clean Mo(110), surface Mo atom (bonded to 10 Mo, and to Xe of the adsorbate; level with the adsorbate-free surface's top heavy atom) beside reacted XeF2 (split into Xe (on Mo) and 2 × F (on Mo)), 0.89 nm⁻² coverage
functional: RPBE ΔSCF on r2SCAN+rVV10 geometries
remark: its lab check passed, but had no case like this; other products may be lower
Mo 3d5/2 core-electron binding energy (CEBE) from E_F on a scale anchored to one measured line: 227.61 eV
E_B(Mo 3d5/2) − E_B(substrate Mo 3d5/2): -0.28 eV